Calculations on an In atom (bonded to 5 O; 3.61 Å from the defect) at interstitial H (charge -1; as H on metal; nearest metals In at 1.8 Å, Ga at 2.8 Å, In at 3.1 Å, In at 3.1 Å and Zn at 3.2 Å) in low-density non-crystalline InGaZnO$_{4}$ (mass density 4.75 g/cm³) with LAK on r²SCAN geometries (remark: such values missed their lab check, which had only other elements; a learned potential made the glass; usually not the lowest form at this charge) yield a quadrupole coupling constant C_Q of ¹¹⁵In of 243 MHz.